First-principles data

We ran r2SCAN meta-GGA on La2TiPd3Sn4 in P-4m2 and found that its nearest neighbours (Pd–Sn) is 2.66 Å, its nearest neighbours (Ti–Sn) is 2.75 Å and its nearest neighbours (La–Pd) is 3.43 Å. We ran r2SCAN meta-GGA on YAg6In6 in Immm and found that its nearest neighbours (Ag–Ag) is 2.84 Å, its nearest neighbours (Ag–In) is 2.87 Å, its nearest neighbours (In–In) is 2.95 Å and its nearest neighbours (Y–In) is 3.31 Å. We ran r2SCAN meta-GGA on Ba5Sr4Mg in P4/mmm and found that its nearest neighbours (Ba–Mg) is 3.75 Å, its nearest neighbours (Ba–Ba) is 4.28 Å and its nearest neighbours (Sr–Sr) is 4.28 Å. We ran r2SCAN meta-GGA on NaLi2TcO4 in I-42m and found that its nearest neighbours (Tc–O) is 1.83 Å, its nearest neighbours (Li–O) is 1.99 Å and its nearest neighbours (Na–O) is 2.34 Å. When TiNiZn2 in F-43m is calculated with r2SCAN meta-GGA, the nearest neighbours (Ni–Zn) is 2.57 Å, the nearest neighbours (Ti–Ni) is 2.57 Å and the nearest neighbours (Ti–Zn) is 2.57 Å. We ran r2SCAN meta-GGA on Y2Co2Te in P63/mmc and found that its nearest neighbours (Co–Co) is 2.31 Å, its nearest neighbours (Y–Co) is 2.93 Å and its nearest neighbours (Y–Te) is 3.16 Å. We ran r2SCAN+rVV10 on Tl2HgSn3Br8 in R3m and found that its nearest neighbours (Sn–Br) is 2.85 Å, its nearest neighbours (Tl–Br) is 3.06 Å and its nearest neighbours (Hg–Br) is 3.35 Å. When Rb3Pd2F7 in I4/mmm is calculated with r2SCAN meta-GGA, the nearest neighbours (Pd–F) is 2.15 Å and the nearest neighbours (Rb–F) is 2.76 Å. When GdCuAl2 in Cmmm is calculated with r2SCAN meta-GGA, the nearest neighbours (Cu–Al) is 2.39 Å and the nearest neighbours (Gd–Cu) is 3.17 Å. When ordered FrBr0.375Cl0.625 in R-3m is calculated with r2SCAN+rVV10, the nearest neighbours (Fr–Cl) is 3.53 Å and the nearest neighbours (Fr–Br) is 3.65 Å. We ran r2SCAN meta-GGA on ScMg3Rh3 in Cmmm and found that its nearest neighbours (Sc–Rh) is 2.63 Å and its nearest neighbours (Mg–Rh) is 2.68 Å. We ran r2SCAN meta-GGA on LaMg2Ru in Cmcm and found that its nearest neighbours (La–Ru) is 2.40 Å and its nearest neighbours (Mg–Ru) is 2.78 Å. We ran r2SCAN+rVV10 on LiBa3US6 in R-3c and found that its nearest neighbours (U–S) is 2.61 Å, its nearest neighbours (Li–S) is 2.85 Å and its nearest neighbours (Ba–S) is 3.15 Å. When VSnSb in Fddd is calculated with r2SCAN meta-GGA, the nearest neighbours (V–V) is 2.77 Å, the nearest neighbours (V–Sb) is 2.78 Å and the nearest neighbours (V–Sn) is 2.88 Å. We ran r2SCAN meta-GGA on CeCr2Al20 in Fd-3m and found that its nearest neighbours (Cr–Al) is 2.55 Å, its nearest neighbours (Al–Al) is 2.71 Å and its nearest neighbours (Ce–Al) is 3.11 Å. We ran r2SCAN meta-GGA on Ti6NiPt5 in C2/m and found that its nearest neighbours (Ti–Ni) is 2.72 Å and its nearest neighbours (Ti–Pt) is 2.72 Å.